| formula | symmetry | theory | elastic constant C44 [GPa] | Poisson's ratio (Hill average) | longitudinal speed of sound in a polycrystal [km/s] | transverse speed of sound in a polycrystal [km/s] | elastic Debye temperature [K] |
|---|---|---|---|---|---|---|---|
| S<sub>3</sub>Te<sub>2</sub>Zn<sub>5</sub> | I-4m2 | PET-MAD-S 1.6 (machine-learned potential) | 39.80 | 0.291 | 4.561 | 2.475 | 289.5 |